With r2SCAN+U, we obtain for RbSrMnO4 [P212121] an atomic volume of 16 Å^3/atom. Calculations on α-molybdenum disilicide [I4/mmm] with r²SCAN yield a compression modulus of 220 GPa. As measured, it has a bulk modulus of 210 GPa. With r2SCAN + SOC, we obtain for C8H12N2O6 [P21/c] a valence-band spin splitting of 0.00 meV, an α (VB spin splitting) of 0.00 eV Å, an energy separation of the spin-split conduction bands of 0.00 meV and a SOC-induced spin-splitting parameter α (conduction band) of 0.00 eV Å. Calculations on YPt3P [I4mm] with r²SCAN yield an electric field gradient Vzz at Y of 2.39 ×10²¹ V/m², an EFG asymmetry (Y) of 0.00, an electric field gradient Vzz at P of -2.43 ×10²¹ V/m² and an EFG asymmetry (P) of 0.00. Calculations on LaAg2Ga2 [I4/mmm] with r²SCAN yield a reflectance at 450 nm of 47 %, a reflectance at 550 nm of 53 %, a reflectance at 633 nm of 57 % and a reflectance at 650 nm of 58 %. With r²SCAN, we obtain for Y8As3PS3 [R-3m] a mean energy of the filled phosphorus 3p states measured from the Fermi level of -3.37 eV, a S 3p electron count per atom (filled states) of 4.7 and a mean energy of the filled sulfur 3p states measured from the Fermi level of -5.20 eV. Calculations on ordered Ta0.5Nb0.5 [Fd-3m] with r²SCAN yield an average Bader volume per Ta atom of 19.0 Å^3 and an average Bader volume per Nb atom of 17.1 Å^3. With r²SCAN, we obtain for MnFe [Imma] a bare plasma frequency ωpl of 3.56 eV, a r.m.s. Fermi speed of 3.53 ×10⁵ m/s, a product of electrical resistivity ρ and carrier mean free path λ of 15.0 ×10⁻¹⁶ Ω m², an ωp,min of 2.03 eV, a maximum plasma frequency of 4.76 eV and a ρλ product along the best axis of 8.86 ×10⁻¹⁶ Ω m². With r²SCAN, we obtain for Sr5In2Sn [I4/mcm] a Js of 0.048 T and a spin polarization at the Fermi level of 47 %. With r²SCAN, we obtain for CoIrPt [I4mm] a bare plasma frequency ωpl of 6.07 eV, a r.m.s. Fermi speed of 4.10 ×10⁵ m/s, a product of electrical resistivity ρ and carrier mean free path λ of 6.29 ×10⁻¹⁶ Ω m², an ωp,min of 3.54 eV, a maximum plasma frequency of 7.00 eV and a ρλ product along the best axis of 4.81 ×10⁻¹⁶ Ω m². Calculations on K2Na2Sm4Ta2O13 [C2/c] with r²SCAN yield an abs(CQ) for Na of 1.64 MHz, a max. NQR freq. (Na) of 0.823 MHz, an electric field gradient Vzz at Ta of 22.2 ×10²¹ V/m², an EFG asymmetry (Ta) of 0.88, an abs(CQ) for Ta of 1698 MHz and a max. NQR freq. (Ta) of 334 MHz. Calculations on Cs2PaCl2F4 [C2/m] with r2SCAN+rVV10 yield a Js of 0.051 T.